Simulation summary

thermal ALD of TiSi2 on Si/Ti-terminated C54-TiSi2(131) (axes a < b < c) from Ti(CH3)2Cp2, then Si2Cl6, then H2, doses: 10 Pa for 2 s then 100 Pa for 10 s then 100 Pa for 10 s, with 5 s purges by a mean-field microkinetic model on rev-vdW-DF2 (worse than guessing on published processes) (remark: this model missed its lab check; the model has no sink for the precursor's carbon, so any that stays limits growth; self-limited growth, off the film's composition, with solid TiC favoured) => net Si gain per ALD cycle at a substrate temperature of 400 °C 0.00 atoms/nm², net Ti gain per ALD cycle at a substrate temperature of 400 °C 0.96 atoms/nm²
bare GaN(10-10), ordered monolayer of the amine C18H39N (R-NH2 → RNH2*, R = octadecyl), 2.43 molecules per nm², 2 per cell by rev-vdW-DF2 (remark: this kind of calculation missed its lab check; such tilts were far too large; protons moved, so the layer isn't quite the equation's product) => avg. tail tilt vs. surface normal 64.5 degrees
amorphous In-Ga-O with In:Ga = 1:2, O atom (neighbours Ga at 1.83 Å (which has 4 O), Ga at 2.04 Å (5 O), Ga at 2.06 Å (5 O), Ga at 2.10 Å (5 O)), quenched structure 8, no defects, broadening of 1 eV, energy axis shifted so the ZnO peak matches experiment by r²SCAN with half a core hole (remark: such values missed their lab check; a learned potential made the glass) => O K-edge absorption onset at a cross section of 0.25 Mb 533.04 eV, O K-edge XAS centroid (528–548 eV) 539.48 eV, E_peak (O K-edge XAS, peak 1 of 2) 535.9 eV, energy position of oxygen K-edge XANES peak 2 of 2 539.2 eV
amorphous InGaZnO₄ (a-InGaZnO₄), hydroxyl's H at interstitial H (charge +1) by r2SCAN (remark: such values missed their lab check, which had only other elements; a learned potential made the glass; some sites aren't minima in HSE06; some sites include a lasting rearrangement of the glass) => avg. absolute ²H QCC (C_Q, 66 sites) 0.240 MHz, min abs(C_Q) for ²H over 66 sites 0.117 MHz, maximum magnitude of the ²H quadrupolar coupling constant C_Q over 66 sites 0.311 MHz, spread (1 s.d.) in the absolute value of the nuclear quadrupole coupling constant C_Q of ²H among 66 sites 0.040 MHz
HCOOH(ads) → HCO(ads) + OH(ads) on EtCp-precovered Rh(111) (1.9 (EtCp) per nm²), lateral cell area: 1.57 nm² by RPBE//rev-vdW-DF2 (remark: the reactant is unbound in this method, so this means little) => activation energy (Ea) relative to the adsorbed reactant state 0.28 eV
Si(100)-(2×1), with one OH and one H on each dimer, and every OH on the same side of the row, band of the bend of OH bonded to Si (mixed with the Si-O stretch of OH bonded to Si; 2 modes per cell) at the reacting site before the step O-H* + Hf(NEtMe)4 → O-Hf(NEtMe)3* + HNEtMe, 1.2 nm² cell by r²SCAN+rVV10 => share of the assigned vibration in the band 68 %
the reaction Cu(P(CH3)3)(acac)* → Cu(acac)* + P(CH3)3* on Al-terminated θ-CuAl2(001) precovered with 2.7 CH3CH(CH2)CH3 per nm², 1.83 nm² cell, acac: acetylacetonate by optB88-vdW//rev-vdW-DF2 (remark: the same calculation in rev-vdW-DF2 missed its lab check on clean surfaces' barriers; the saddle has no imaginary mode on a rigid slab; the surface itself rearranges; the search may have missed a lower arrangement of the layer; the clean surface's value is doubtful; further bonds break past the saddle) => ΔETS relative to the clean surface (gas-phase reference for both) 0.12 eV
gallium(III) phosphide, zinc-hydrogen pair (Zn_Ga–Hᵢ), charge -1, spin 1/2, about Cs symmetry, nucleus: P with 4 Ga at 2.36 to 2.38 Å, 2.38 Å from the atom with the most spin, mean of 2 alike by HSE06 (remark: this charge is never the stable one; the isotropic part lacks core polarization) => ³¹P A-tensor principal component of least magnitude 58.0 MHz, median-magnitude eigenvalue of A(³¹P) 59.7 MHz, largest-magnitude eigenvalue of A(³¹P) 86.7 MHz
amorphous oxide with a metal composition of In:Ga:Zn = 5:1:3, O atom (bonded to 2 In and 2 Zn at 2.01 to 2.22 Å), defect-free quenched configuration #6 by HSE06 on r²SCAN geometries (remark: such values missed their lab check; a learned potential made the glass) => C_Q(¹⁷O) 2.49 MHz
an adlayer of atomic B on Ir(100), 1.19 nm² cell by r²SCAN+rVV10//rev-vdW-DF2 => adlayer formation energy per adsorbate at 0.8/nm², with gaseous BH₃ and H₂ as reference states -2.67 eV, adlayer formation energy per adsorbate at 2.5/nm², with gaseous BH₃ and H₂ as reference states -2.68 eV, adlayer formation energy per adsorbate at 5.0/nm², with gaseous BH₃ and H₂ as reference states -2.67 eV, adlayer formation energy per adsorbate at 7.6/nm², with gaseous BH₃ and H₂ as reference states -2.53 eV
4H-silicon carbide, chlorine-gallium pair (Cl_C–Ga_Si), 4H polytype, charge -1, spin 1/2, on the hexagonal site of C and the hexagonal site of Si, about C1 symmetry, nucleus: C with 4 Si at 1.83 to 1.89 Å, 1.83 Å from the atom with the most spin by HSE06 => A_iso(¹³C) 22.5 MHz, ¹³C anisotropic hyperfine parameter b (A∥ = a + 2b) 2.88 MHz, N↑ − N↓ in the atom's Voronoi cell 0.034 electrons, Ns↑ − Ns↓ in the atom's PAW sphere 0.003 electrons, p-orbital spin population in the atom's PAW sphere 0.010 electrons
perovskite (PbTiO₃)_8 containing 6 substitutional Zr at Ti positions, one SQS realization, stress-free, space group Cc, pseudocubic lattice axes a ≤ b ≤ c, monodomain at 0 K, mechanically clamped by PBEsol (remark: not checked against measurements; the cell is polar, so this may be a frozen ferroelectric's response) => b-axis relative permittivity between −1 and +1 MV/cm 109, polarization change ΔP along b under a field of 1 MV/cm applied in the stiffer sense 7.50 μC cm⁻², stored energy density ∫E dP from 0 to 1 MV/cm along b, on the stiffer side of the P–E curve 3.55 J/cm³, induced polarisation along the b axis at 1 MV/cm (softer polarity) 11.69 μC cm⁻², energy storage density at 1 MV/cm along b, in the softer direction 6.49 J/cm³
Al₃Hf [I4/mmm, No. 139], freestanding 0.81-nm-thick (101)-oriented thin film, Al3Ti-type (D022), 9 atomic planes, Al termination on both sides, truncated 0.90 Å above the next Al layer by RPBE on rescaled r²SCAN geometries (remark: partly reconstructed from the ideal cut) => g(EF), electronic density of states per atom at the Fermi level 0.220 states/(eV atom)
monoclinic zirconium dioxide [P2₁/c, No. 14], hafnium-magnesium pair (Hf_Zr–Mg_Zr), charge -1, spin 1/2, about C1 symmetry, nucleus: Zr with 7 O at 2.05 to 2.26 Å, 4.73 Å from the atom with the most spin by PBEsol on HSE06 geometries (remark: this charge is never the stable one; the isotropic part lacks core polarization) => b(⁹¹Zr) (axial hf coupling, A∥ = a + 2b) -0.96 MHz
interstitial oxygen near the interface between amorphous HfO₂ and the underlying amorphous InGa₃Zn₂O₈, 1.0 Å into the amorphous InGa₃Zn₂O₈ layer from interface #2, charge-+2 geometry bonded to 1 Hf + 1 In + 2 O, charge--2 geometry bonded to 2 Hf + 1 In by r2SCAN (remark: one site in one model; a metastable level in HSE06; the glass itself may hold the carrier; the defect moves or rebonds away from this site; the same calculation in HSE06 missed its lab check) => Fermi level above the amorphous InGa₃Zn₂O₈ VBM at which charge states 0 and -1 have equal formation energy 1.66 eV
normal As-As bond close to the interface between Al₂O₃ and the As-terminated GaAs(001) surface, 1.5 Å into the GaAs from interface 2, the lower As-terminated (001) face of GaAs against Al2O3, total charge 0, reaction: As-As + H2O → As-OH + H-As by HSE06 (remark: one path at one site in one model; the molecule starts bonded to another atom; may include a change elsewhere in the stack; not checked against measurements) => formation energy of the initial state from the neutral site and gas-phase H₂O -1.07 eV
osmium monosilicide [Pm3̄m, No. 221], unsupported Ø 1.18 nm nanowire with [110] axial orientation, made, wire stoichiometry Os₁₈Si₁₈, 36-atom 1D unit cell, axial current, 300 K, resolved by projection on spheres around the atoms by r2SCAN (remark: magnetic here, unlike the bulk, perhaps spuriously; functionals differ widely on its moments; its moments gain little, and may vanish with more k-points) => relative contribution of under-coordinated atoms to the ballistic conductance 84.0 %
Ta(CH₃)₃Cl₂* → Ta(CH₂)(CH₃)₂Cl₂* + H* on Cl-precovered, Al-terminated Al₃Ta(110) (7.2 Cl/nm²), lateral cell area: 1.4 nm² by RPBE//rev-vdW-DF2 (remark: the surface itself rearranges; the layer rearranges into a lower form than its reference; the layer has a lower arrangement that the search missed; counts from the reactant's rearranged layer; may include a further rebuilding of the surface; a lower path may have been missed; the reactant is unbound in this method, so this means little) => activation energy (Ea) relative to the adsorbed reactant state 2.20 eV
bare Ta(110), etch step CF4(g) → CF (on 3 Ta) + 3 F (each on 3 Ta) (CF4 breaking its C-F bond), 1.23 nm² cell by r²SCAN+rVV10 => r(F-C) at the TS, bond broken 1.78 angstrom, lower-bound estimate of the imaginary harmonic frequency at the transition state 604 cm-1
Mg_6 on hydroxylated monoclinic HfO₂(1̄11), terminal OH density 2.3 nm⁻², bridging OH density 2.3 nm⁻², most favorable adsorption geometry found, cluster unreacted with the surface by rev-vdW-DF2 (remark: the same calculation in r2SCAN+rVV10 missed its lab check) => energy released per atom when isolated adatoms aggregate into the cluster (positive if exothermic) 0.27 eV, ΔE for detaching one adatom to infinite separation on the surface 0.30 eV, energy per atom relative to the bulk metal 0.53 eV, per-atom atomisation energy of the adsorbed cluster into gas-phase atoms, leaving the clean slab 0.84 eV, dissociation energy into adsorbed 4-atom and 2-atom clusters 0.08 eV, dissociation energy into adsorbed 3-atom and 3-atom clusters 0.35 eV
amorphous Ga-Zn-O with Ga:Zn = 5:1, O atom (bonded to 3 Ga; 2.84 Å from the defect) at an O vacancy with one H 2.0 Å away (charge -1; as H on metal; the missing O was bonded to 3 Ga; the metals nearest to the vacant site are Ga at 1.2 Å, Ga at 1.5 Å, Ga at 2.9 Å, Ga at 3.3 Å and Ga at 3.5 Å) by LAK on r²SCAN geometries (remark: such values missed their lab check; a learned potential made the glass; metals trap two of the electrons; includes a lasting rearrangement of the glass) => C_Q(¹⁷O) 5.43 MHz
OsAl [Pm3̄m, No. 221], V_Os–I complex, I coordinated by 8 Al and 6 Os, vacancy formation energy included, I referenced to I2 gas and removed Os to elemental Os by r²SCAN+rVV10 on rescaled r²SCAN geometries (remark: not checked against measurements) => dissolution energy neglecting zero-point vibrations 4.23 eV, zero-point-corrected dissolution energy (zero-point term from r²SCAN) 4.25 eV
Ru₂Al₃ [I4/mmm, No. 139], vacancy-mediated iridium diffusion, substituting for Al, as a complex with a vacant Al site by optB86b-vdW on r²SCAN geometries (remark: not checked against measurements; the host rearranges differently round the pair and the lone vacancy; in the lowest pair an atom of Ru has filled the Al vacancy and left its own site empty) => Eb(solute–vacancy), with Eb > 0 for attraction 0.75 eV
aqueous oxidation of the Si-C bond in Si(OSiH₃)(OH)₂-CH₃, a cluster model of a low-k organosilicate, by H₂O₂ with F⁻, 3 extra explicit H2O, preassociated etchant at 1 mol/L, multistep oxidation by r²SCAN-D4/SMD//B3LYP-D4 (remark: this method missed its lab check) => ΔG of the reactant complex vs. separated reactants (25 °C) 1.2 kJ mol⁻¹, Gibbs free energy difference ΔG at 25 °C of transition state 1 (Si-O formation accompanied by H transfer) with respect to the sum of the isolated reactants 72.0 kJ mol⁻¹, Gibbs free energy of the intermediate (adduct) relative to the separated reactants at 25 °C 59.1 kJ mol⁻¹, Gibbs energy of the second transition state relative to the separated reactants (C-O forms, Si-C breaks, O-O breaks and 2 H transfers, 25 °C) 106.0 kJ/mol, free energy of the product complex with respect to the isolated reactants at 25 °C -333.0 kJ mol⁻¹
MFM capacitor at V = 0 (film: Pca21 Hf₀.₅Zr₀.₅O₂ (001), both electrodes: Ru (0001)), 8 cation planes thick, ordered alloy, hcp Ru strained to fit the film, abrupt single-domain model, polarization counted from cubic fluorite, polarized from bottom to top, with one O moved from the film's outermost layer into the electrode at the top interface, one per 79 Å², neutral cell by RPBE on r²SCAN+rVV10 geometries (remark: the same calculation in r2SCAN+rVV10 missed its lab check; the electrode is strained by up to 5.9%) => reaction energy for oxygen transfer from the film into the electrode 3.64 eV
gas-phase dissociative ionization e⁻ + YPhCl2 → YCl2 + Ph⁺ + 2 e⁻ by PBE0-D3(BJ)//ωB97X-D3(BJ) (remark: not checked against measurements) => thermochemical threshold at 0 K 11.57 eV
SiH₃Br/HfSi(210) (Si termination, lattice parameters b < c < a) by r²SCAN+rVV10//rev-vdW-DF2 (remark: the same calculation in rev-vdW-DF2 missed its lab check on binding energies; some starts fell apart, so it may be short-lived) => harmonic Gibbs free energy of adsorption at 10 Pa and 200 °C -0.61 eV, harmonic Gibbs free energy of adsorption at 10 Pa and 300 °C -0.36 eV, harmonic Gibbs free energy of adsorption at 10 Pa and 400 °C -0.11 eV
reaction SiF₄(g) + SiH₂Cl₂(g) → SiHCl₂SiF₃(g) + HF(g) by ωB97X-D3(BJ) => entropy of the singlet transition state relative to the separated reactants at 298 K and 1 bar -143.5 J/(mol K), ΔZPVE from the separated reactants to the singlet TS -5.1 kJ mol⁻¹
reaction H2* → 2 H* on Ni/Si-terminated NiSi(111) precovered with 1.9 (EtCp) per nm², lateral cell area: 1.54 nm² by rev-vdW-DF2 (remark: not checked against measurements) => energy change of the surface reaction, each species adsorbed on its own -1.11 eV
amorphous oxide with a metal composition of In:Ga:Zn = 2:1:2, Zn atom (bonded to 4 O; 2.88 Å from the defect) at interstitial H (charge +1; as a hydroxyl; nearest metals Zn at 2.5 Å, In at 2.6 Å, In at 2.7 Å, Zn at 2.9 Å and In at 3.1 Å) by LAK on r²SCAN geometries (remark: such values missed their lab check; a learned potential made the glass; the sign means little, as η is near 1) => ⁶⁷Zn quadrupolar coupling constant C_Q 15.5 MHz
α-cristobalite SiO2(101) with 4.9 single silanols per nm², C atom (in C5H14OSbSiTe; bonded to 2 H, O and C) of the adsorbed product of the step O-Sb(OEt)2* + Te(SiMe3)2 → O-Sb(OEt)(Te(SiMe3))* + SiMe3(OEt) (earlier: Sb(OEt)3 binds at O-H and loses OEt as EtOH), coverage 0.61 per nm² by r²SCAN ΔSCF on r²SCAN+rVV10 geometries (remark: its lab check passed, but had no case like this; the product may have lower forms; less sure, as electrons probably drifted into a level that the hole pulls down) => EB(C 1s) (adsorbate-free surface E_vac = 0, calibrated to one experimental line) 291.92 eV
α-aluminum oxide, germanium-hafnium pair (Ge_Al–Hf_Al), charge state 0 by r2SCAN => mean Bader charge per atom for 3 O atoms lying 1.9 Å from the defect center -1.53 e, mean Bader charge per atom for 3 O atoms lying 2.6 Å from the defect center -1.55 e, mean Bader charge per atom for 2 Al atoms lying 2.9 Å from the defect center 2.52 e, mean Bader charge per atom for 3 O atoms lying 3.0 Å from the defect center -1.60 e, mean Bader charge per atom for 3 Al atoms lying 3.1 Å from the defect center 2.52 e